Simulation summary

bixbyite In<sub>2</sub>O<sub>3</sub>, Mg<sub>In</sub>–N<sub>O</sub>, charge +1, spin 1/2, on the In site with 6 O at a mean 2.19 Å, about C1 symmetry, nucleus: In with 5 O at 2.08 to 2.20 Å, 3.06 Å from the atom with the most spin by PBEsol on HSE06 geometries (remark: the isotropic part lacks core polarization) → ¹¹⁵In isotropic hyperfine constant -9.57 MHz, axial hyperfine parameter b for indium-115 (with A∥ = a + 2b) 1.59 MHz
InGaZnO<sub>4</sub> [P2/m, no. 10], N<sub>O</sub>–Vac<sub>In</sub>, Ga and Zn ordered in rows, charge +1, spin 1/2, on the In site with 6 O at a mean 2.19 Å and the O site with 1 Ga and 3 In at a mean 2.15 Å, about C1 symmetry, nucleus: In with 6 O at 2.13 to 2.42 Å, 2.84 Å from the atom with the most spin by r2SCAN on HSE06 geometries (remark: the isotropic part lacks core polarization) → ¹¹⁵In isotropic hyperfine constant 19.3 MHz, axial hyperfine parameter b for indium-115 (with A∥ = a + 2b) 2.04 MHz
cubic InP [F-43m, no. 216], Si<sub>In</sub>–Vac<sub>In</sub>, charge -1, spin 1/2, about C1 symmetry, nucleus: In with 4 P at 2.54 to 2.61 Å, 2.55 Å from the atom with the most spin by HSE06 hybrid DFT (remark: the isotropic part lacks core polarization) → ¹¹⁵In isotropic hyperfine constant -107 MHz, axial hyperfine parameter b for indium-115 (with A∥ = a + 2b) 3.17 MHz